Computed values

formula	space group	method	remark	result
Fm-3m Ag(111) on P63/mmc WS2(0001), fit 2	-	r2SCAN+rVV10	this method failed a lab check: work of separation	work of separation 0.653 J/m²
Al0.4375Ga0.5625N/In0.125Al0.875N on GaN(0001)	-	HSE06 + spin-orbit coupling	-	electron barrier from the first layer into the second 0.136 eV; calculated first layer's gap 4.00 eV; calculated second layer's gap 4.34 eV
Im-3m Cr(111)/P21/m V2O5(001) interface	-	r2SCAN+rVV10	this method failed a lab check: work of separation	work of separation 3.86 J/m²
Heusler Co2FeGe	Fm-3m	r2SCAN	-	strain at the best simple match to Ni(111) that keeps its symmetry 5.6 %
I-42d CuGaSe2(103) with a Pnma Cs2S(100) overlayer	-	r2SCAN+rVV10 with HSE06 band edges	-	valence offset (film less substrate) 0.742 eV; conduction offset (film less substrate) 2.60 eV
TiSi2 on CdS(0001)	-	r2SCAN with HSE06 band edges	this method failed a lab check: a barrier's change between two contacts on one III–V crystal; this method failed a lab check: a barrier's change between two nitrides or other such compounds on Si or Ge	electron barrier -0.340 eV; hole barrier 2.50 eV
Pm-3m Ti3AlN(100) on Fm-3m GeTe(100)	-	r2SCAN+rVV10	this method failed a lab check: work of separation	work of separation 1.56 J/m²
Pa-3 RuTe2(100)/Fm-3m BaSe(100) interface	-	r2SCAN+rVV10	-	work of separation 0.472 J/m²; shortest distance across 3.43 Å; interface dipole 0.899 eV
I41/amd Sn(100) on Pmmn RuB2(001)	-	r2SCAN+rVV10	-	work of separation 2.87 J/m²; shortest distance across 2.40 Å; contact potential 0.443 eV
Sb(0001) deposited on ZnO(11−20)	-	r2SCAN+rVV10 with HSE06 band edges	-	electron barrier 0.531 eV
Pm-3m PrMg(110) deposited on I-42d AgAlTe2(101)	-	r2SCAN+rVV10 with HSE06 band edges	this method failed a lab check: a barrier's change between two metals on one substrate; 4f levels left out	electron barrier 0.678 eV; hole barrier 1.28 eV
Bi(0001) deposited on SrO(001)	-	r2SCAN+rVV10 with HSE06 band edges	-	electron barrier 3.02 eV
Fm-3m BaTe(100) on F-43m AlAs(100)	-	r2SCAN+rVV10 with HSE06 band edges	-	valence offset (film less substrate) -0.727 eV; conduction offset (film less substrate) -0.664 eV
P-3m1 Ge2Sb2Te5(0001) on Fm-3m BaF2(111)	-	r2SCAN+rVV10 with HSE06 band edges	-	valence offset (film less substrate) 4.23 eV; conduction offset (film less substrate) -4.27 eV
TiC on BP(110)	-	r2SCAN	-	interface energy 0.207 J/m²
P63/mmc AuSn(10-11)/P4132 Mo3Al2C(100) interface	-	r2SCAN+rVV10	-	work of separation 2.67 J/m²; shortest distance across 2.27 Å; contact potential 0.0854 eV
Ge0.46875Si0.53125/Si0.6875Ge0.28125Sn0.03125 heterostructure on Ge(001)	-	HSE06 + spin-orbit coupling	-	electron barrier from the first layer into the second -0.0955 eV; hole barrier from the first layer into the second 0.0700 eV; calculated first layer's gap 0.646 eV; calculated second layer's gap 0.620 eV
F-43m ZnTe(110)/Pca21 ZrO2(110) interface, lattice match 2	-	r2SCAN+rVV10	-	work of separation 0.681 J/m²; shortest distance across 1.93 Å; interface dipole 1.62 eV
SiO2–Ir3Be interface	-	r2SCAN with HSE06 band edges	a learned potential made the glass; doubtful	hole barrier 4.64 eV
TaSi2 on InP(001)	-	r2SCAN with HSE06 band edges	this method failed a lab check: a barrier's change between two contacts on one III–V crystal; this method failed a lab check: a barrier's change between two nitrides or other such compounds on Si or Ge	electron barrier 0.387 eV; hole barrier 0.949 eV
Pnma SrCaGe(100) with a R-3c Al2O3(01-12) overlayer, lattice match 2	-	r2SCAN+rVV10 with HSE06 band edges	-	valence offset (film less substrate) -4.71 eV; conduction offset (film less substrate) 2.63 eV
Pnma NiSi(001) deposited on P-4m2 HgCdTe2(001) [zincblende (100)], lattice match 2	-	r2SCAN+rVV10 with HSE06 band edges	this method failed a lab check: a barrier's change between two metals on one substrate	electron barrier -0.370 eV; hole barrier 0.803 eV
P6/mmm YGa2(10-11) deposited on R-3m MgCN2(01-12)	-	r2SCAN+rVV10 with HSE06 band edges	this method failed a lab check: a barrier's change between two metals on one substrate	electron barrier 1.89 eV; hole barrier 3.14 eV
Ti4N	P2/m	r2SCAN	-	density 4.69 g/cm³; cohesive energy 5.55 eV/atom; states at Fermi level 0.502 per eV per atom